DFT results

MFM capacitor at 0 V (ferroelectric: Pca21 Hf0.5Zr0.5O2 (111), both electrodes: Rh (111)), 6 cation planes thick, ordered alloy, fcc Rh strained to fit the film, abrupt single-domain model, polarization counted from cubic fluorite, with 1 O added for each outermost cation at its top interface, polarized away from the top interface, at the interface that the polarization points away from
functional: r²SCAN+rVV10
remark: not checked against measurements; the film reconstructed here
areal density of contacts from the film's Zr to the electrode's Rh: 6.6 per nm²
shortest length of contacts from the film's Zr to the electrode's Rh: 3.66 Å
mean length of contacts from the film's Zr to the electrode's Rh: 3.74 Å